{"compound": "monoclinic KBOF2", "space_group": "P21/c", "system": "point defect Be(B), Wyckoff position 4e (0.08, 0.15, 0.18), at the chemical potential limit most favorable to the defect", "method": "r2SCAN with HSE06 band edges", "charge-state 0 formation energy (EF at the VB maximum) [eV]": 2.36, "charge-state -1 formation energy (EF at the VB maximum) [eV]": 4.59}
{"compound": "cubic MgTiIrAl", "space_group": "F-43m", "system": "point defect V(Mg), under the most favorable growth conditions for the defect", "method": "r2SCAN with HSE06 band edges", "remark": "further charges may be stable", "charge-state -2 formation energy (EF at the VB maximum) [eV]": 1.08}
{"compound": "wurtzite GaN", "space_group": "P63mc", "system": "N vacancy, in the growth that favours it most", "method": "r2SCAN with HSE06 band edges", "remark": "further charges may be stable", "charge-state +3 formation energy (EF at the VB maximum) [eV]": -0.71, "charge-state +2 formation energy (EF at the VB maximum) [eV]": -0.31, "charge-state +1 formation energy (EF at the VB maximum) [eV]": 0.05, "charge-state 0 formation energy (EF at the VB maximum) [eV]": 2.95, "charge-state -1 formation energy (EF at the VB maximum) [eV]": 6.04}
{"compound": "monoclinic CuAlTeSe", "space_group": "Cc", "system": "point defect Mg(Cu), under the most favorable growth conditions for the defect", "method": "r2SCAN with HSE06 band edges", "remark": "further charges may be stable", "charge-state +1 formation energy (EF at the VB maximum) [eV]": 0.01, "charge-state -1 formation energy (EF at the VB maximum) [eV]": 4.03}
{"compound": "monoclinic Zn3O(SO4)2", "space_group": "P21/m", "system": "point defect H(i), under the most favorable growth conditions for the defect", "method": "r2SCAN with HSE06 band edges", "charge-state +1 formation energy (EF at the VB maximum) [eV]": -1.75, "charge-state -1 formation energy (EF at the VB maximum) [eV]": 5.98}
{"compound": "monoclinic Li4SeO5", "space_group": "C2/c", "system": "point defect Zn(Li), Wyckoff position 8f (0.2, 0.34, 0.15), at the chemical potential limit most favorable to the defect", "method": "r2SCAN with HSE06 band edges", "remark": "further charges may be stable", "charge-state +1 formation energy (EF at the VB maximum) [eV]": -1.14, "charge-state 0 formation energy (EF at the VB maximum) [eV]": 2.25, "charge-state -1 formation energy (EF at the VB maximum) [eV]": 5.56}
{"compound": "trigonal YCuTe2", "space_group": "P3m1", "system": "point defect H(i), under the most favorable growth conditions for the defect", "method": "r2SCAN+rVV10 with HSE06 band edges", "charge-state +1 formation energy (EF at the VB maximum) [eV]": 1.48, "charge-state -1 formation energy (EF at the VB maximum) [eV]": 2.01}
{"compound": "CdI2-type HfS2", "system": "point defect H(i), under the most favorable growth conditions for the defect", "method": "r2SCAN+rVV10 with HSE06 band edges", "charge-state +1 formation energy (EF at the VB maximum) [eV]": 0.04, "charge-state -1 formation energy (EF at the VB maximum) [eV]": 3.25}
{"compound": "tetragonal AgCuAl2Se4", "space_group": "I-42m", "system": "point defect Cu(Ag), under the most favorable growth conditions for the defect", "method": "r2SCAN with HSE06 band edges", "charge-state 0 formation energy (EF at the VB maximum) [eV]": -0.10}
{"compound": "orthorhombic MgSiN2", "system": "point defect Yb(Mg), under the most favorable growth conditions for the defect", "method": "r2SCAN with HSE06 band edges", "charge-state +2 formation energy (EF at the VB maximum) [eV]": -0.85, "charge-state +1 formation energy (EF at the VB maximum) [eV]": -1.65, "charge-state 0 formation energy (EF at the VB maximum) [eV]": 0.96, "charge-state -1 formation energy (EF at the VB maximum) [eV]": 6.79, "charge-state -2 formation energy (EF at the VB maximum) [eV]": 12.84}
{"compound": "orthorhombic Zn3BeO4", "space_group": "Pmn21", "system": "point defect V(O), 4b site (0.22, 0.68, 0.6), under growth conditions most favorable to the defect", "method": "r2SCAN with HSE06 band edges", "remark": "further charges may be stable", "charge-state +2 formation energy (EF at the VB maximum) [eV]": -2.73, "charge-state +1 formation energy (EF at the VB maximum) [eV]": -0.62, "charge-state 0 formation energy (EF at the VB maximum) [eV]": 1.05}
{"compound": "monoclinic GeSiS3", "space_group": "P21/c", "system": "point defect As(Ge), under the most favorable growth conditions for the defect", "method": "r2SCAN+rVV10 with HSE06 band edges", "charge-state +1 formation energy (EF at the VB maximum) [eV]": -0.20, "charge-state 0 formation energy (EF at the VB maximum) [eV]": 1.37, "charge-state -1 formation energy (EF at the VB maximum) [eV]": 3.00}
{"compound": "hexagonal Al3BC3", "space_group": "P63cm", "system": "point defect C(i), under the most favorable growth conditions for the defect", "method": "r2SCAN with HSE06 band edges", "charge-state -3 formation energy (EF at the VB maximum) [eV]": 9.74, "charge-state -4 formation energy (EF at the VB maximum) [eV]": 13.24}
{"compound": "chalcopyrite Ga0.5Al0.5As", "space_group": "I-42d", "system": "vanadium replacing Ga, under the most favorable growth conditions for the defect", "method": "r2SCAN with HSE06 band edges", "charge-state +2 formation energy (EF at the VB maximum) [eV]": 1.74, "charge-state +1 formation energy (EF at the VB maximum) [eV]": 1.31, "charge-state 0 formation energy (EF at the VB maximum) [eV]": 1.22, "charge-state -1 formation energy (EF at the VB maximum) [eV]": 2.88, "charge-state -2 formation energy (EF at the VB maximum) [eV]": 5.13}
{"compound": "AgCuCdSnSe4", "space_group": "I-4", "system": "N on Se's site, in the growth that favours it most", "method": "r2SCAN+rVV10 with HSE06 band edges", "charge-state 0 formation energy (EF at the VB maximum) [eV]": 3.75, "charge-state -1 formation energy (EF at the VB maximum) [eV]": 3.78}
{"compound": "tetragonal Ba4Zr3O10", "space_group": "I4/mmm", "system": "point defect H(i), under the most favorable growth conditions for the defect", "method": "r2SCAN with HSE06 band edges", "charge-state +1 formation energy (EF at the VB maximum) [eV]": -1.73, "charge-state -1 formation energy (EF at the VB maximum) [eV]": 4.81}